First-principles data

Formula & Case & Theory & Remark & Quadrupole coupling C_Q of ²H [MHz] & Field-gradient asymmetry η \\
\hline
amorphous In-Zn oxide (In:Zn = 1:2) & H atom (neighbours Zn at 1.67 Å (which has 3 O), Zn at 1.70 Å (3 O); nearest O at 2.61 and 2.81 Å) at an O vacancy holding one H (charge +1; as H on metal; the missing O was bonded to 1 In and 3 Zn; nearest metals Zn at 1.9 Å, Zn at 2.0 Å, In at 2.3 Å, Zn at 2.6 Å and Zn at 3.4 Å) & DFT (r2SCAN) & such values missed their lab check, which had only other elements; a learned potential made the glass & 0.057 & 0.39 \\